We ran r2SCAN meta-GGA on CaLaAl4 (F-43m, no. 216) and found that its minimum Al–Al interatomic distance is 2.84 Å, its nearest-neighbour bond length d(Ca–Al) is 3.34 Å and its nearest-neighbour bond length d(La–Al) is 3.34 Å.
We ran r2SCAN meta-GGA on WCr2Si6 (C222, no. 21) and found that its formation energy relative to the convex hull is 57 meV per atom, its atomization energy per atom is 5.00 eV per atom, its mass density is 6.87 g/cc and its spin-orbit-corrected formation energy per atom is -0.218 eV per atom.
When KLiPu2Te4 (Cmcm, no. 63) is calculated with r2SCAN+rVV10, the average K Bader charge is 0.82 e, the average Li Bader charge is 0.87 e, the average Pu Bader charge is 1.61 e and the average Te Bader charge is -1.23 e.
We ran r2SCAN meta-GGA on Ta4CSe5 (C2/m, no. 12) and found that its modulus of rigidity is 51.3 GPa, its elastic modulus is 123 GPa, its negative ratio of transverse to axial strain is 0.20, its mass density is 9.69 g/cc, its incompressibility K is 63.2 GPa and its elastic anisotropy index Aᵁ is 0.66.
When Sr5Ca2 (C2/c, no. 15) is calculated with r2SCAN meta-GGA (remark: metallic, and in good metals electrons carry most of the heat), the Pugh's ratio B/G is 1.88, the longitudinal speed of sound is 3.13 km/s, the S-wave velocity V_S is 1.75 km/s, the mean sound velocity v_m is 1.94 km/s, the Debye temperature T_D is 154 K and the minimum lattice thermal conductivity κ_min is 0.26 W/m·K.
When AuTiS2 (P6_3/mmc, no. 194) is calculated with r2SCAN meta-GGA, the m_h* (ab plane) is 0.48 mₑ.
When Ir3PdGa4 (P4/mmm) is calculated with r2SCAN meta-GGA, the Re ε_r at 633 nm wavelength is -1.5 and the imaginary dielectric function ε_2(633 nm) is 13.
When U2RhIn8 (P4/mmm, no. 123) is calculated with r2SCAN meta-GGA, the single-crystal elastic constant C11 is 137 GPa, the single-crystal elastic constant C12 is 45.1 GPa, the single-crystal elastic constant C13 is 47.6 GPa, the single-crystal elastic constant C33 is 134 GPa, the single-crystal elastic constant C44 is 46.7 GPa and the single-crystal elastic constant C66 is 45.3 GPa.